The O_i defect in nickel monosilicide (No. 62) (energetically preferred site, O with 1 Si and 3 Ni neighbors) was studied in DFT-r2SCAN, where its shortest O-Si distance equals 1.64 Å, its shortest O-Ni distance equals 1.94 Å and its distance of O from the nearest ideal Si site equals 1.23 Å.